{"compound": "Ca4AlSi3", "space_group": "#2", "system": "(001) slab", "method": "r2SCAN", "surface energy σ [J m⁻²]": 0.5}
{"compound": "ordered Hf0.75Zr0.25O2", "space_group": "#1", "system": "(1-11) slab", "method": "r2SCAN", "surface energy σ [J m⁻²]": 1.5}
{"compound": "Na2CaMo6Se8", "space_group": "P1", "system": "(010) surface", "method": "r2SCAN", "remark": "may be polar", "surface energy σ [J m⁻²]": 0.4}
{"compound": "CuScNb7TcO21", "space_group": "P1", "system": "(100) surface", "method": "r2SCAN", "remark": "may be polar", "surface energy σ [J m⁻²]": 1.1}
{"compound": "NbCu2Au15In2", "space_group": "#12", "system": "(101) slab", "method": "r2SCAN", "surface energy σ [J m⁻²]": 1.0}
{"compound": "ZnTiN2 (zinc titanium nitride)", "space_group": "#33", "system": "(010) slab", "method": "r2SCAN+rVV10", "surface energy σ [J m⁻²]": 2.0}
{"compound": "CuV2O6", "space_group": "C2/c", "system": "(101) surface", "method": "r2SCAN", "surface energy σ [J m⁻²]": 0.5}
{"compound": "Hf9GaGe4", "space_group": "#140", "system": "(001) slab", "method": "r2SCAN", "surface energy σ [J m⁻²]": 1.9}
{"compound": "MgRe2N4", "space_group": "#60", "system": "(310) slab", "method": "r2SCAN", "surface energy σ [J m⁻²]": 2.1}
{"compound": "Sr2CoO4", "space_group": "I4/mmm", "system": "(001) surface", "method": "r2SCAN", "surface energy σ [J m⁻²]": 0.6}
{"compound": "CaSiAs2", "space_group": "#122", "system": "(103) slab", "method": "r2SCAN+rVV10", "surface energy σ [J m⁻²]": 0.8}
{"compound": "full-Heusler Fe2NbAl", "space_group": "Fm-3m", "system": "(311) surface, no spin", "method": "r2SCAN", "surface energy σ [J m⁻²]": 3.5}